Calculated properties

| formula | space group | theory | result | observed |
|---|---|---|---|---|
| Se₃SnSr₂ | Pnma | r2SCAN+rVV10 | heat of formation -1.7 eV atom⁻¹ | - |
| NaMgPO₄ (sodium magnesium phosphate) | I-4 | r2SCAN | heat of formation -2.6 eV atom⁻¹ | - |
| LuIrSi | Pnma | r2SCAN+rVV10, for the best-conducting or the mean polarisation | E_pl of the lowest plasmon mode (best-conducting or average polarization) 19.21 eV | - |
| Cs2HfO3 | Cmcm | HSE06 | calculated E_g^dir 5.54 eV | - |
| Au2S | Pbcm | r2SCAN+rVV10 | D_calc 10.15 g/cm^3; cohesive energy 3.61 eV atom⁻¹ | Au2S (cubic, Pn-3m): density = 11 g/cm³ (298 K) |
| B₂Co₂Mg | I4/mmm | r2SCAN | resistivity ρ at 300 K 11 uOhm cm | - |
| AuSr | Cmcm | r2SCAN | principal plasma energy ratio ħω_p,mid/ħω_p,max 0.76 | - |
| AgLaOS | P4/nmm | r2SCAN+rVV10 | heat of formation -2.3 eV atom⁻¹ | - |
| Br₆PdTl₂ | R-3 | r2SCAN+rVV10 | D_calc 6.31 g/cm^3; cohesive energy 2.66 eV atom⁻¹ | - |
| ThZr2GeO8 | I-42m | r2SCAN | heat of formation -3.3 eV atom⁻¹ | - |
| P₂RbSbSe₆ | P2₁ | r2SCAN | heat of formation -0.5 eV atom⁻¹ | - |
| BiSbTe₃ | R3m | HSE06 with spin-orbit coupling | HSE06 band-gap energy (SOC included) 0.00 eV | - |